Simulation summary

K₂SeCl₄ (I4/mmm), same cell size and shape as K₂TeCl₄ | HSE (remark: without LO-TO splitting) | highest phonon wavenumber at q = 0 (without LO–TO splitting) 266 cm^-1
CuBOSe (Cc) | GGA-PBEsol | formation energy per atom -0.8 eV per atom
MoV (Cmm2) | GGA-PBEsol | EPC constant λ 0.406 | electron mean free path at 300 K 8.393 nm
SbS (P3̄m1), applied [112̄0]–[0001] shear of +0.75% | rVV10 | total energy per atom referenced to zero strain 0.082 meV atom⁻¹ | shearing stress (τ) 0.163 GPa